Formula, Symmetry, Theory, Density [g/cm³], Mean distance to the nearest neighbour [Å], Lattice constant a [Å], Lattice constant c [Å], Mean distance from the Nb site to its 6 nearest neighbours [Å]
trigonal Nb2Se3Te, #156, PBE+D3(BJ), 6.823, 2.627, 3.468, 25.71, 2.645